MS0 run on ZrCuSiP (space group P4/nmm) finished: average DOS within approximately ±0.4 eV of the Fermi level = 0.169 states/eV per atom
HSE06 run on IrRh2Ga3 (space group P4/mmm) finished: average DOS within approximately ±0.4 eV of the Fermi level = 0.287 states/eV per atom
r2SCAN run on Cr2Rh (space group Fd-3m) finished: a-axis lattice constant = 6.627 Å, density = 9.443 g/cm³, average nearest-neighbor distance ⟨d_NN⟩ = 2.478 Å, average nearest-neighbor distance around Rh (CN = 16) = 2.778 Å
r2SCAN run on AgCuAuInBi2 (space group Pm), 2 + 2 superlattice finished: reflectivity at 589 nm = 69.75 %, real part of the complex refractive index at 589 nm = 2.120, imaginary refractive index (589 nm) = 4.277, real part of the complex refractive index at 193 nm = 0.859, imaginary refractive index (193 nm) = 1.839
mBEEF run on KGdSe2 (space group R-3m) finished: total magnetic moment per atom = 1.75 μB/atom
r2SCAN run on HfTaCr4 (space group F-43m) finished: density = 11.13 g/cm³, average nearest-neighbor distance ⟨d_NN⟩ = 2.603 Å, a-axis lattice constant = 6.970 Å, average nearest-neighbor distance around Ta (CN = 16) = 2.921 Å
r2SCAN run on MgMnMo2O8 (space group P2), 1 + 1 superlattice (remark: doubtful) finished: hole conductivity effective mass (directional harmonic mean) = 1.370 m_e
HSE06 run on CrMoB (space group P4/mbm), superlattice, 1/1 stacking finished: calculated E_g = 0.00 eV